P2Ru2Y (I4/mmm)
functional: LAK
electronic DOS in a window of about ±0.2 eV centered on the Fermi energy: 0.350 states/eV per atom

Ag3In (P-3m1)
functional: PBEsol
electronic DOS in a window of about ±0.2 eV centered on the Fermi energy: 0.292 states/eV per atom
Fermi velocity averaged over the Fermi surface: 10.83 10⁵ m/s